HSE06 hybrid DFT run on monoclinic GaInMg5Ca (C2/c) finished: formation energy = -0.18 eV atom⁻¹